PET-OMAD-S (machine-learned potential) gives Na2AgCl3 (P-3m1, no. 164) an incompressibility of 30 GPa. PBE0 gives rubidium hydrogen selenide (P2_1/m, no. 11) an incompressibility of 11 GPa.